Simulation summary

[DFT (PBEsol)] TaTiWSi6 (Fmm2): atomic volume = 13.9 Å^3/atom
[HSE06 hybrid DFT] TaRu3 (P6_3/mmc): atomic volume = 14.3 Å^3/atom
[DFT (PBEsol)] HfAuZnIn (F-43m): atomic volume = 18.3 Å^3/atom
[r2SCAN+rVV10+SOC] C3BrN (P21/m), at 1 GPa: atomic volume = 16.9 Å^3/atom
[r2SCAN+rVV10] WMoIrCo (Pmmm): atomic volume = 13.8 Å^3/atom
[r2SCAN meta-GGA] MgHgS2 (P-4m2), at 1 GPa: atomic volume = 23.9 Å^3/atom
[PET-MAD-S 1.6+D3(BJ) (machine-learned potential)] YGaF6 (Fm-3m): atomic volume = 16.7 Å^3/atom
[HSE06 hybrid DFT] VCr3W2 (Amm2): atomic volume = 13.0 Å^3/atom